Task: estimate the r2SCAN+rVV10 result for Na2PtH6 in Fm-3m.
Answer: volumetric mass density 4.38 g cm⁻³ and energy of cohesion 2.92 eV per atom

Task: estimate the DFT (PBE) result for LiRuAl₂ in Fm-3m.
Answer: volumetric mass density 4.91 g cm⁻³, decomposition energy ΔE_d (compound minus competing phases) 36 meV/atom, energy of cohesion 4.29 eV per atom and DOS at the Fermi level 0.39 per eV per atom

Q: What does DFT (PBEsol) give for Ta₇Ga in Pm-3?
A: The volumetric mass density is 15.92 g cm⁻³ and the DOS at the Fermi level is 0.67 per eV per atom.

Task: estimate the r2SCAN meta-GGA result for HfZrB₂O in R3m.
Answer: volumetric mass density 9.42 g cm⁻³, decomposition energy ΔE_d (compound minus competing phases) 109 meV/atom, energy of cohesion 7.15 eV per atom and DOS at the Fermi level 0.16 per eV per atom

Task: estimate the r2SCAN+rVV10 result for RaPdPb in P2₁3.
Answer: volumetric mass density 9.13 g cm⁻³, energy of cohesion 3.68 eV per atom and DOS at the Fermi level 0.21 per eV per atom

Q: What does r2SCAN+rVV10 give for CdSb2Se in P63/mmc?
A: The volumetric mass density is 5.54 g cm⁻³, the decomposition energy ΔE_d (compound minus competing phases) is 164 meV/atom, the energy of cohesion is 2.60 eV per atom and the DOS at the Fermi level is 0.01 per eV per atom.

Q: What does r2SCAN meta-GGA give for RbVMoO₆ in Cc?
A: The volumetric mass density is 4.09 g cm⁻³, the decomposition energy ΔE_d (compound minus competing phases) is 9 meV/atom and the energy of cohesion is 5.46 eV per atom.

Q: What does r2SCAN+rVV10 give for KInGeTe₄ in I-4?
A: The volumetric mass density is 4.75 g cm⁻³ and the energy of cohesion is 3.00 eV per atom.

Task: estimate the r2SCAN+U result for NiCoF₄ in Cmmm.
Answer: volumetric mass density 4.69 g cm⁻³ and decomposition energy ΔE_d (compound minus competing phases) 1 meV/atom

Q: What does vdW-DF3-opt2 give for TlIrO₃ in R-3?
A: The volumetric mass density is 9.29 g cm⁻³, the decomposition energy ΔE_d (compound minus competing phases) is 105 meV/atom and the DOS at the Fermi level is 0.52 per eV per atom.

Task: estimate the r2SCAN+rVV10 result for IrPtP in F-43m.
Answer: volumetric mass density 15.81 g cm⁻³, decomposition energy ΔE_d (compound minus competing phases) 131 meV/atom, energy of cohesion 6.10 eV per atom and DOS at the Fermi level 0.63 per eV per atom

Q: What does r2SCAN+rVV10 give for TaNF in Pmmn?
A: The volumetric mass density is 9.42 g cm⁻³, the decomposition energy ΔE_d (compound minus competing phases) is 187 meV/atom, the energy of cohesion is 6.71 eV per atom and the DOS at the Fermi level is 0.33 per eV per atom.

Task: estimate the r2SCAN+rVV10 result for CaAg₂CdCl₆ in R-3.
Answer: volumetric mass density 3.94 g cm⁻³, decomposition energy ΔE_d (compound minus competing phases) 33 meV/atom and energy of cohesion 3.28 eV per atom

Q: What does r2SCAN+rVV10 give for Zr2BrCl in R3m?
A: The volumetric mass density is 5.19 g cm⁻³, the energy of cohesion is 5.07 eV per atom and the DOS at the Fermi level is 0.185 per eV per atom.

Q: What does r2SCAN meta-GGA give for lead aluminate (PbAl₂O₄) in Ama2?
A: The volumetric mass density is 5.42 g cm⁻³, the decomposition energy ΔE_d (compound minus competing phases) is 5 meV/atom and the energy of cohesion is 5.77 eV per atom.
Measurements on PbAl2O4 (P21) find a density of 5640 kg/m³.

Q: What does r2SCAN+rVV10 give for In₃Se₄ in P-3m1?
A: The volumetric mass density is 5.42 g cm⁻³, the decomposition energy ΔE_d (compound minus competing phases) is 81 meV/atom, the energy of cohesion is 3.27 eV per atom and the DOS at the Fermi level is 0.46 per eV per atom.

Task: estimate the r2SCAN+rVV10 result for Ag₃SBr₃Cl in C2 (spin-unpolarized).
Answer: volumetric mass density 5.35 g cm⁻³ and energy of cohesion 2.67 eV per atom

Task: estimate the DFT-LDA result for BaZn₂WN₄ in I-42m.
Answer: volumetric mass density 7.76 g cm⁻³

Task: estimate the r2SCAN+rVV10 result for ThBiAs in I4/mmm.
Answer: volumetric mass density 10.22 g cm⁻³, decomposition energy ΔE_d (compound minus competing phases) 52 meV/atom, energy of cohesion 5.02 eV per atom and DOS at the Fermi level 0.19 per eV per atom

Q: What does r2SCAN meta-GGA give for Li₅ReN₄ in Pmmn?
A: The volumetric mass density is 4.28 g cm⁻³, the decomposition energy ΔE_d (compound minus competing phases) is -106 meV/atom and the energy of cohesion is 4.25 eV per atom.

Task: estimate the r2SCAN meta-GGA result for Al2C in Fm-3m.
Answer: volumetric mass density 2.85 g cm⁻³, energy of cohesion 3.98 eV per atom and DOS at the Fermi level 0.384 per eV per atom

Q: What does r2SCAN meta-GGA give for Sc₂ZrTe₃ in P6₃/mmc?
A: The volumetric mass density is 6.15 g cm⁻³, the energy of cohesion is 4.51 eV per atom and the DOS at the Fermi level is 0.77 per eV per atom.

Q: What does r2SCAN+rVV10 give for chlorargyrite (silver chloride)?
A: The volumetric mass density is 5.72 g cm⁻³, the decomposition energy ΔE_d (compound minus competing phases) is -49 meV/atom and the energy of cohesion is 2.91 eV per atom.
In experiments on it, the density is 5.6 g/cm³ (cerargyrite) and the cohesive energy is 127 kcal/mol.

Q: What does r2SCAN+rVV10 give for Ti₂CCl₂ MXene?
A: The volumetric mass density is 3.85 g cm⁻³, the decomposition energy ΔE_d (compound minus competing phases) is -103 meV/atom, the energy of cohesion is 5.70 eV per atom and the DOS at the Fermi level is 0.31 per eV per atom.